Calculated properties

amorphous Al2O3 with 7.2 OH per nm², reaction [C3H7O]* + MoCl5 → Cl* + [C3H7O]MoCl4 at a full inhibitor layer of isopropanol (bound by iPrOH + OH* → C3H7O* + H2O; 3.6 per nm²), less one molecule per cell,, 1.11 nm² cell
functional: r2SCAN+rVV10
remark: an unconfirmed saddle; one patch of a glass that a learned potential made; the slab has a lower form
Mo–O distance between the reacting atoms in the transition state: 1.95 Å
Cl–Al distance between the reacting atoms in the transition state: 2.56 Å
Mo–Cl distance between the reacting atoms in the transition state: 2.48 Å
O–Al distance between the reacting atoms in the transition state: 2.31 Å

a-SiO2 (4.1 OH/nm²), reaction [C2H3O2]* + MoO2Br2 → Br* + [C2H3O2]MoO2Br at a full inhibitor layer of acetic acid (bound by AcOH + OH* → C2H3O2* + H2O; 3.4 per nm²), less one molecule per cell,, surface cell area 1.45 nm²
functional: r2SCAN+rVV10
remark: one patch of a glass that a learned potential made; the slab has a lower form
Mo–O distance between the reacting atoms in the transition state: 3.40 Å
Br–Si distance between the reacting atoms in the transition state: 2.38 Å
Mo–Br distance between the reacting atoms in the transition state: 2.95 Å
O–Si distance between the reacting atoms in the transition state: 2.13 Å

a-Si3N4 with 4.3 NH2/nm² and 4.3 NH/nm², reaction [C5HF6O2]* + Mo(CO)6 → [C5HF6O2]Mo(CO)5* + CO at a full inhibitor layer of hexafluoroacetylacetone (enol) (bound by Hhfac + NH2* → C5HO2F6* + NH3; 1.7 per nm²), less one molecule per cell,, surface cell area 1.16 nm²
functional: r2SCAN+rVV10
remark: one patch of a glass that a learned potential made; the slab has a lower form
Mo–O distance between the reacting atoms in the transition state: 2.73 Å
Mo–C distance between the reacting atoms in the transition state: 3.12 Å

pristine W(110), reaction [C5H7O2]* + Mo(CO)6 → [C5H7O2]Mo(CO)5* + CO at a full inhibitor layer of acetylacetone (enol) (bound by Hacac → C5H7O2* + ½ H2; 2.7 per nm²), surface cell area 1.48 nm²
functional: r2SCAN+rVV10
Mo–O distance between the reacting atoms in the transition state: 2.66 Å
Mo–C distance between the reacting atoms in the transition state: 2.82 Å